With PBEsol, we obtain for Mo2 Si6 Ti1 [C222] a longest distance from Mo to its first shell of neighbours of 2.716 Å.